We ran PET-OMAD-S (machine-learned potential) on CdPb3Se2STe in Cm (constrained to the CdHg3Se2STe lattice) and found that its lowest optical-branch frequency at the BZ center (negative for an imaginary mode) is 13.51 cm⁻¹.
We ran r²SCAN+rVV10 on GeIn2Te4 in R-3m and found that its formation energy per atom is -0.27 eV/atom.
When Sc4Ga5Si3 in Cm is calculated with HSE06 hybrid DFT, the formation energy per atom is -0.45 eV/atom.
When molybdenum trisulfide in Pnma is calculated with rVV10, the V/N is 24.7 Å³ per atom.